Simulation summary

r2SCAN gives RbTl2ScF6 [P21/c] a shortest Sc–F bond length of 2.02 angstrom, a shortest Tl–F bond length of 2.73 angstrom and a shortest Rb–F bond length of 2.74 angstrom.
r2SCAN+U gives RbAg2FeF8 [P-1] a shortest Fe–F bond length of 1.93 angstrom, a shortest Ag–F bond length of 2.00 angstrom and a shortest Rb–F bond length of 2.67 angstrom.
r2SCAN+rVV10 gives Ba6SeS3Cl2 [C2/m] a shortest Ba–S bond length of 3.12 angstrom, a shortest Ba–Se bond length of 3.23 angstrom and a shortest Ba–Cl bond length of 3.26 angstrom.
r2SCAN+U gives LiCeTiO4 [P4/nmm] a shortest Ti–O bond length of 1.78 angstrom, a shortest Li–O bond length of 2.00 angstrom and a shortest Ce–O bond length of 2.35 angstrom.
r2SCAN predicts that SrNiAl4 [Pmma] has a shortest Ni–Al bond length of 2.29 angstrom and a shortest Sr–Ni bond length of 3.17 angstrom.
r2SCAN gives WO(P2O7) [P21/c] a shortest P–O bond length of 1.45 angstrom and a shortest W–O bond length of 1.67 angstrom.
r2SCAN predicts that VNi4Ga [C2/m] has a first-neighbor distance r(Ni–Ni) of 2.44 angstrom, a shortest V–Ni bond length of 2.46 angstrom and a shortest Ni–Ga bond length of 2.48 angstrom.
r2SCAN+rVV10 predicts that NaAg3ZrTe4 [P-43m] has a shortest Zr–Te bond length of 2.75 angstrom, a shortest Ag–Te bond length of 2.82 angstrom and a shortest Na–Te bond length of 2.97 angstrom.
r2SCAN gives LiRh3Cd4 [I4/mmm] a shortest Rh–Cd bond length of 2.74 angstrom and a shortest Li–Cd bond length of 2.78 angstrom.
r2SCAN gives ScCoZn [Imma] a first-neighbor distance r(Co–Co) of 2.49 angstrom, a first-neighbor distance r(Zn–Zn) of 2.50 angstrom and a shortest Sc–Zn bond length of 2.92 angstrom.
r2SCAN+rVV10 gives C13H22O3 [P21] a shortest H–O bond length of 0.98 angstrom, a shortest C–H bond length of 1.09 angstrom, a shortest C–O bond length of 1.22 angstrom and a first-neighbor distance r(C–C) of 1.49 angstrom.
r2SCAN+rVV10 predicts that Ra2SnTe2S2 [P21/m] has a shortest Sn–S bond length of 2.41 angstrom, a shortest Sn–Te bond length of 2.72 angstrom and a shortest Ra–S bond length of 3.28 angstrom.